First-principles data

Calculations on AcCsTe2 (No. 166) with PBEsol (remark: without LO-TO splitting) yield a highest zone-center phonon of 117 cm-1.
Calculations on TiNb2Mo (F-43m) with LDA (remark: without LO-TO splitting) yield a highest zone-center phonon of 246 cm-1.
With PET-MAD-S 1.6 (machine-learned potential), we obtain for TaNbMoP3 (Amm2) (remark: without LO-TO splitting) a highest zone-center phonon of 384 cm-1.
With MACE-MPA-0 (machine-learned potential), we obtain for In2MgP2 (No. 194) (remark: without LO-TO splitting) a highest zone-center phonon of 255 cm-1.
Calculations on BaSrTe2 (No. 160) with PBEsol (remark: without LO-TO splitting) yield a highest zone-center phonon of 141 cm-1.
Calculations on PdPtZr6 (No. 139) with MACE-MPA-0 (machine-learned potential) (remark: without LO-TO splitting) yield a highest zone-center phonon of 177 cm-1.
With PBEsol, we obtain for Al2Ga3InN6 (No. 157) (remark: without LO-TO splitting) a highest zone-center phonon of 728 cm-1.
With PET-MAD-S 1.6 (machine-learned potential), we obtain for CdZn4S4Se (I-4m2) (remark: without LO-TO splitting) a highest zone-center phonon of 318 cm-1.
Calculations on Au2BiY2 (No. 127) with PBEsol (remark: without LO-TO splitting) yield a highest zone-center phonon of 171 cm-1.
Calculations on In3Pd2Sc3 (No. 189) with PET-MAD-S 1.6 (machine-learned potential) (remark: without LO-TO splitting) yield a highest zone-center phonon of 226 cm-1.
Calculations on Mo3Nb2 (No. 12) with PBEsol (remark: without LO-TO splitting) yield a highest zone-center phonon of 256 cm-1.
Calculations on Ag4Ca5Zn (No. 123) with PBEsol (remark: without LO-TO splitting) yield a highest zone-center phonon of 190 cm-1.
Calculations on Ba2CaSr (No. 216) with PBEsol (remark: without LO-TO splitting) yield a highest zone-center phonon of 113 cm-1.
With PBEsol, we obtain for Nb2VW (No. 225) (remark: without LO-TO splitting) a highest zone-center phonon of 252 cm-1.
Calculations on Al2Ni2Y (No. 139) with PBEsol (remark: without LO-TO splitting) yield a highest zone-center phonon of 351 cm-1.
Calculations on As3Ga4In2Sb3 (No. 157) with PET-OMat-S+D3(BJ) (machine-learned potential) (remark: without LO-TO splitting) yield a highest zone-center phonon of 241 cm-1.